compound	space group	case	functional	remark	mean in-plane stress, positive in tension [GPa]
tetragonal WMoO6	P4cc	(001)-plane biaxial strain: -2.4%, cell clamped out of plane	GGA-PBEsol	-	-4.961
tetragonal BaSr2Sn3O9	P4/mmm	+3% isotropic strain within the (001) plane	GGA-PBEsol	-	8.590
monoclinic LaBi3O8	Cm	+3% isotropic strain within the (100) plane	r2SCAN meta-GGA	-	5.292
hexagonal CaCu5	P6/mmm	+0.5% isotropic strain within the (11-20) plane	GGA-PBEsol	doubtful	0.952